Compound	Symmetry	Theory	Result	expt.
PtNa2S2	Cmc21	r²SCAN	5d orbital population per Pt atom (occupied states) 8.7; occupied Pt 5d band center relative to the valence band maximum -2.82 eV; 3p orbital population per S atom (occupied states) 4.9; occupied S 3p band center relative to the valence band maximum -3.11 eV	-
Na4NiTeO6	P-1	r²SCAN+U	elastic stiffness constant C24 -13.2 GPa; elastic stiffness constant C25 -0.1 GPa; elastic stiffness constant C26 -1.8 GPa; elastic stiffness constant C34 10.2 GPa; elastic stiffness constant C35 3.7 GPa; elastic stiffness constant C36 -5.5 GPa	-
Th3P4-type Zr3N4	-	r²SCAN	mean Bader basin volume V_Bader of Zr 10.3 Å³; mean Bader basin volume V_Bader of N 11.8 Å³	-
In5AuTe8	C2	r²SCAN+rVV10	elastic stiffness constant C44 20.8 GPa; elastic stiffness constant C55 9.1 GPa; elastic stiffness constant C66 20.8 GPa; elastic stiffness constant C15 0.0 GPa; elastic stiffness constant C25 0.0 GPa; elastic stiffness constant C35 0.1 GPa	-
BeLi4Br6	Cc	r²SCAN+rVV10	conduction-band effective mass 0.42 m0	-
ZrHf15	P-6m2	r²SCAN	ε_2^inter(0.5 eV) 8.3; ε_2^inter(0.75 eV) 30; ε_2^inter(1 eV) 46; ε_2^inter(1.25 eV) 29; ε_2^inter(1.5 eV) 24; ε_2^inter(2 eV) 27	-
PuCeSr2O6	P21/c	r²SCAN+U	site-projected magnetic moment of Ce 0.04 μB; site-projected magnetic moment of Pu 3.55 μB	-
Ca2Ni4Ga3Si	P-4m2	r²SCAN	mean atomic volume 16.0 Å³/atom	-
hexagonal TiBaS3	P63/mmc	r²SCAN	volume-specific absorption cross-section σ_abs/V of a small sphere in H₂O (400–700 nm) 11 μm²/μm³; volume-specific absorption cross-section σ_abs/V of a small sphere in H₂O (700–1350 nm) 4.0 μm²/μm³	-
Pd5Rh2La4	P2/m	r²SCAN	L* (CIELAB colour) 75; redness (a*) 0.00; CIELAB yellow-blue coordinate b* 1; C* (CIELAB color) 1	-
C25H24AgN8O3P	P1	r²SCAN+rVV10	ΔE_hull 346 meV per atom; cohesive energy of the solid 4.89 eV per atom; density 1.63 g/cm3	-
BeNa2Br4	Pnma	r²SCAN+rVV10	mean atomic volume 27.1 Å³/atom	-
Sn3O4	P42/mbc	HSE	calculated energy band gap 2.36 eV	Sn3O4 (phase not stated): band gap 2.9 eV (approximate value)
RhCoHfMg	F-43m	r²SCAN	ΔE_f -0.50 eV per atom	-
Ga6PtMg	C2/m	r²SCAN	L* (CIELAB colour) 87; redness (a*) 1; CIELAB yellow-blue coordinate b* -1; C* (CIELAB color) 1	-
PuTl2Cs3O6	C2/m	r²SCAN	net magnetic moment μ 0.08 μ_B/atom	-